a rhombohedral-stacked WSe2 bilayer in the AbA BcB configuration (under a vertical pressure of 0.5 GPa, sites lettered from the bottom, anions in capitals) was studied in r2SCAN+rVV10 (remark: not checked against measurements), where its VBM at Γ relative to the vacuum level above equals -5.216 eV, its layer-projected weight of the valence band maximum (VBM) on layer 1 from the bottom equals 47 %, its layer-projected weight of the valence band maximum (VBM) on layer 2 from the bottom equals 53 %, its conduction band minimum at K relative to the top vacuum level equals -3.714 eV, its layer-resolved CBM weight (layer 1, numbered bottom to top) equals 100 % and its layer-resolved CBM weight (layer 2, numbered bottom to top) equals 0.00 %.
Within rev-vdW-DF2 with spin-orbit coupling, a stack of α-In2Se3 (fourfold side down), α-In2Se3 (fourfold side up) and α-In2Se3 (fourfold side down) (bottom to top) in AbBcA CaBbC AbBcA stacking (sites lettered from the bottom, anions in capitals) (remark: not checked against measurements) is found to have a VBM at Γ relative to the vacuum level above of -6.381 eV, a layer-projected weight of the valence band maximum (VBM) on layer 1 from the bottom of 50 %, a layer-projected weight of the valence band maximum (VBM) on layer 2 from the bottom of 50 %, a layer-projected weight of the valence band maximum (VBM) on layer 3 from the bottom of 0.00 %, an energy of the conduction band bottom at the zone centre with the top-side vacuum level set to zero of -6.067 eV and a layer-resolved CBM weight (layer 1, numbered bottom to top) of 18 %.
a rhombohedral-stacked MoSe2 bilayer in the AbA BcB configuration (under a vertical pressure of 4 GPa, sites lettered from the bottom, anions in capitals) was studied in rev-vdW-DF2 (remark: not checked against measurements), where its energy of the valence band top measured from the vacuum level above equals -5.097 eV and its E_C − E_vac,top equals -4.228 eV.
a 7-layer stack of H-MoTe2 in AbA BcB CaC AbA BcB CaC AbA stacking (sites lettered from the bottom, anions in capitals) was studied in r2SCAN+rVV10 (remark: not checked against measurements), where its VBM at Γ relative to the vacuum level above equals -5.062 eV, its layer-projected weight of the valence band maximum (VBM) on layer 1 from the bottom equals 0.00 %, its layer-projected weight of the valence band maximum (VBM) on layer 2 from the bottom equals 0.00 %, its layer-projected weight of the valence band maximum (VBM) on layer 3 from the bottom equals 0.00 %, its layer-projected weight of the valence band maximum (VBM) on layer 4 from the bottom equals 3 % and its layer-projected weight of the valence band maximum (VBM) on layer 5 from the bottom equals 22 %.